Calculated properties

MgCu₄P₂, (001)-cut slab, film thickness ~9 Å, plane indexed on the ordered lattice, Cd replacing the outermost Mg atoms by r2SCAN → electron work function 4.7 eV
TaMoB [Cmcm], (001) surface, 6.3 Å film by PBEsol → electron work function 4.0 eV
La3Ta2N6, (101) film, about 12 Å thick by HSE06 → electron work function 2.3 eV
Sc₂Ge(100) surface [No. 129], film 10.1 angstroms in thickness by r2SCAN → electron work function 3.2 eV
TaCu₅, (101)-cut slab, thickness ≈ 10 Å, indexed as {301} in the underlying tetragonal cell, Rh substituted for the outermost Cu by PBEsol → electron work function 4.9 eV
Ag₂CrO₂, (101̄0)-cut slab, slab thickness of about 10 Å by r2SCAN → electron work function 4.6 eV
Mg2YNi [Cmcm], (001) surface, 12.3 Å film by HSE06 → electron work function 3.2 eV
Sc₂SbSe(001) surface [No. 59], film 13.8 angstroms in thickness by PBEsol → electron work function 4.5 eV